{"compound": "tellurium disulfide", "space_group": "C2, monoclinic", "system": "[001], [010] shear strain component = +4.5%", "method": "r2SCAN+D3(BJ)", "remark": "doubtful: it relaxed to a cell whose proportions differ from the given one's by over 8%", "strain-induced change in total energy [meV per atom]": 3.937, "tangential stress [GPa]": 1.026}
{"compound": "MoRh2Zn", "space_group": "P4/mmm, tetragonal", "method": "PET-MAD-S 1.6 (machine-learned potential)", "bulk modulus B0 [GPa]": 206}
{"compound": "NiZn2", "space_group": "P-3m1, trigonal", "method": "PET-OMat-S (machine-learned potential)", "lowest zone-center optical phonon frequency (negative if imaginary) [cm-1]": 92.39}
{"compound": "Ti2Zn2C", "space_group": "R-3m, rhombohedral", "method": "DFT (r2SCAN)", "V/N [A^3/atom]": 14}
{"compound": "Ba4AsSe2I", "space_group": "P2/m, monoclinic", "method": "DFT (PBEsol)", "remark": "without LO-TO splitting", "highest optical phonon frequency at Γ [cm-1]": 139}
{"compound": "Mg5ZnO6", "space_group": "P-3m1, trigonal", "system": "at 20 GPa", "method": "DFT (PBEsol)", "remark": "without LO-TO splitting", "highest optical phonon frequency at Γ [cm-1]": 753}
{"compound": "TiPtZn", "space_group": "P4/nmm, tetragonal", "method": "hybrid DFT (HSE06)", "heat of formation [eV per atom]": -0.6}
{"compound": "Sc2SbSe", "space_group": "R3m", "method": "PET-MAD-S 1.6 (machine-learned potential)", "lowest zone-center optical phonon frequency (negative if imaginary) [cm-1]": 120.2}
{"compound": "SiGe9", "space_group": "I-4m2, tetragonal", "system": "ε_[110] = -0.8%, uniaxial", "method": "GFN1-xTB (tight binding)", "lowest zone-center optical phonon frequency (negative if imaginary) [cm-1]": 49.74}
{"compound": "CdHgSeTe", "space_group": "R3m, rhombohedral", "system": "+3% biaxial (0001) strain at constant perpendicular cell length", "method": "Stillinger-Weber (force field)", "remark": "without LO-TO splitting", "highest optical phonon frequency at Γ [cm-1]": 226}
{"compound": "RbCuZnSe2", "space_group": "Cmme, orthorhombic", "method": "DFT (PBEsol)", "calculated electronic band gap [eV]": 1.7}
{"compound": "CaRuO4", "space_group": "I41/a, tetragonal", "system": "+1% biaxial (001) strain at constant perpendicular cell length", "method": "vdW-DF-cx", "highest spin magnetic moment among all atomic sites [μB]": 0.930}
{"compound": "CaYSeS", "space_group": "R3m, rhombohedral", "system": "[0001], [1-100] shear strain component = +2.4%", "method": "DFT (r2SCAN)", "electronic DOS in a window of about ±0.2 eV centered on the Fermi energy [states/eV per atom]": 0.350, "⟨vF⟩ [10⁵ m/s]": 6.250, "strain-induced change in total energy [meV per atom]": 2.613, "tangential stress [GPa]": 1.509}
{"compound": "PbCd4Te2Se3", "space_group": "Cm, monoclinic", "method": "DFT (PBEsol)", "bulk modulus B0 [GPa]": 32}
{"compound": "Cd3Hg2SeTe4", "space_group": "R3m, rhombohedral", "method": "DFT (PBEsol)", "elastic constant C44 [GPa]": 12.27, "Poisson's ratio νH in the Hill approximation": 0.353, "polycrystalline longitudinal elastic wave velocity vl [km s⁻¹]": 3.041, "polycrystalline transverse sound velocity [km s⁻¹]": 1.448, "elastic Debye temperature θD [K]": 151.0}
{"compound": "Ti2CN", "space_group": "P3m1, trigonal", "method": "optB88-vdW", "electronic DOS in a window of about ±0.4 eV centered on the Fermi energy [states/eV per atom]": 0.316}
{"compound": "Ca2Pt3Au", "space_group": "R-3m, rhombohedral", "method": "PET-OMat-S (machine-learned potential)", "elastic constant C44 [GPa]": 38.62, "Poisson's ratio νH in the Hill approximation": 0.322, "polycrystalline longitudinal elastic wave velocity vl [km s⁻¹]": 3.792, "polycrystalline transverse sound velocity [km s⁻¹]": 1.945, "elastic Debye temperature θD [K]": 240.1}
{"compound": "B3N2As", "space_group": "I-4m2, tetragonal", "system": "at 2.5 GPa", "method": "DFT (LDA)", "calculated electronic band gap [eV]": 0.8}
{"compound": "InAlP2", "space_group": "P3m1, trigonal", "system": "ε_biax = -1.5% in the (0001) plane", "method": "PET-MAD-S 1.6+D3(BJ) (machine-learned potential)", "strain-induced change in total energy [meV per atom]": 5.450, "average in-plane normal stress (+ tensile, − compressive) [GPa]": -2.601}
{"compound": "SnGeSTe", "space_group": "R3m", "method": "MACE-MPA-0 (machine-learned potential)", "lowest zone-center optical phonon frequency (negative if imaginary) [cm-1]": 58.21}
{"compound": "zinc-blende BeSe", "space_group": "F-43m", "system": "-0.8% biaxial strain in the (110) plane", "method": "DFT (PBEsol)", "V/N [A^3/atom]": 17}
{"compound": "InGa2AlAs4", "space_group": "Pmm2, orthorhombic", "system": "ε_biax = -0.8% in the (001) plane", "method": "r2SCAN+D3(BJ)", "calculated electronic band gap [eV]": 1.1}
{"compound": "Pt2Ge", "space_group": "I4/mmm, tetragonal", "method": "hybrid DFT (HSE06)", "remark": "doubtful: it includes the strain energy of another functional's geometry", "heat of formation [eV per atom]": -0.6}
{"compound": "ScInCl4Br2", "space_group": "C2, monoclinic", "method": "MS0", "remark": "doubtful", "harmonic average of the effective mass of holes over crystal directions [mₑ]": 2.038}